{"compound": "GeSi2N4", "space_group": "I-42d", "system": "Ge-site vanadium, 1 of 4 replaced", "method": "PBEsol", "M_tot per cell [μB]": 1, "maximum local spin moment [μB]": 0.911}
{"compound": "ordered Ge0.25Si0.75", "space_group": "P3m1", "system": "Si-site Mg (site 5 of 9), 1 of 27 replaced", "method": "r2SCAN", "remark": "doubtful: the moment doesn't fit the electron count, so bands are partly filled on this k-mesh", "M_tot per cell [μB]": 0.875, "maximum local spin moment [μB]": 0.059}
{"compound": "antifluorite potassium monoxide", "space_group": "Fm-3m", "system": "neutral interstitial Cu atom, supercell size: 48 atoms", "method": "PBE", "M_tot per cell [μB]": 1, "maximum local spin moment [μB]": 0.391}
{"compound": "Cd2SeTe", "space_group": "R3m", "system": "Sb substituting for Se, 1 in 7", "method": "LAK", "M_tot per cell [μB]": 1, "maximum local spin moment [μB]": 0.242}
{"compound": "kyanite (Al2SiO5)", "system": "neutral Al-on-Si antisite defect (site 1 of 2), supercell size: 32 atoms", "method": "r2SCAN+D4", "M_tot per cell [μB]": 1, "maximum local spin moment [μB]": 0.289}
{"compound": "BaSrRu2O6", "space_group": "Amm2", "system": "O-site N (site 2 of 4), 1 of 18 replaced", "method": "r2SCAN", "remark": "doubtful", "M_tot per cell [μB]": 8.978}
{"compound": "delafossite CuInO2", "space_group": "R-3m", "system": "neutral O interstitial, 28-atom cell", "method": "RPBE", "M_tot per cell [μB]": 2, "maximum local spin moment [μB]": 0.428}
{"compound": "MgZn2O3", "space_group": "P1", "system": "neutral Zn vacancy (site 1 of 4), supercell size: 24 atoms", "method": "PBE", "M_tot per cell [μB]": 1.998, "maximum local spin moment [μB]": 0.348}